First-principles data

Calculations on the vacancy-H pair (V_O–Hᵢ) in sinoite (Si₂N₂O) (charge -2, spin 1/2, about C1 symmetry, nucleus: Si with 1 O at 1.64 Å and 3 N at 1.70 to 1.74 Å, 4.66 Å from the atom with the most spin) with PBEsol on HSE06 geometries (remark: the isotropic part lacks core polarization) yield an A_iso(²⁹Si) of -31.3 MHz and a b(²⁹Si) (A∥ = a + 2b) of -1.99 MHz. With DD-PBE0 on HSE06 geometries, we obtain for the Al-vacancy pair (AlSi–VC) in 4H-SiC (4H polytype, charge -2, spin 1/2, on the hexagonal site of Si and the quasi-cubic site of C, about Cs symmetry, nucleus: Si with 3 C at 1.90 to 1.94 Å, with the most spin, mean of 2 alike) (remark: the isotropic part lacks core polarization) an A_iso(²⁹Si) of -330 MHz and a b(²⁹Si) (A∥ = a + 2b) of -29.5 MHz. Calculations on the C-C pair (Cᵢ–Cᵢ) in Si (charge -1, spin 1/2, about Cs symmetry, nucleus: Si with 2 C at 1.78 to 1.86 Å and 3 Si at 2.32 to 2.48 Å, 1.86 Å from the atom with the most spin, mean of 2 alike) with DD-PBE0 on HSE06 geometries (remark: the isotropic part lacks core polarization) yield an A_iso(²⁹Si) of 23.9 MHz and a b(²⁹Si) (A∥ = a + 2b) of -0.66 MHz. With DD-PBE0 on HSE06 geometries, we obtain for a C-on-N substitution (CN) in β-Si₃N₄ (charge 0, spin 1/2, on the N site with 3 Si at a mean 1.73 Å, about C3h symmetry, nucleus: Si with 3 N at 1.73 to 1.74 Å and 1 C at 1.81 Å, 1.81 Å from the atom with the most spin, mean of 3 alike) (remark: the isotropic part lacks core polarization) an A_iso(²⁹Si) of 37.3 MHz and a b(²⁹Si) (A∥ = a + 2b) of -1.31 MHz. With DD-PBE0 on HSE06 geometries, we obtain for a F-on-O substitution (FO) in hafnon (HfSiO₄) (charge 0, spin 1/2, about Cs symmetry, nucleus: Si with 4 O at 1.64 to 1.66 Å and 1 Si at 2.66 Å, 2.66 Å from the atom with the most spin) (remark: this charge is never the stable one; the isotropic part lacks core polarization) an A_iso(²⁹Si) of 1.04 MHz and a b(²⁹Si) (A∥ = a + 2b) of -7.32 MHz. Calculations on H in an interstitial position (Hᵢ) in low quartz (SiO₂) (charge 0, spin 1/2, about C2 symmetry, nucleus: Si with 4 O at 1.61 Å, 3.62 Å from the atom with the most spin, mean of 2 alike) with hybrid DFT (HSE06) (remark: this charge is never the stable one; the isotropic part lacks core polarization) yield an A_iso(²⁹Si) of -2.85 MHz and a b(²⁹Si) (A∥ = a + 2b) of -0.43 MHz.